Simulation summary

VS2 (Pa-3), tetrahedral magnetic structure by DFT-HSE06 -> theoretical minimum direct energy gap 1.944 eV, highest spin moment of any atom 2.453 μ_B, total energy difference ΔE relative to the FM-initialised state 82.64 meV per V atom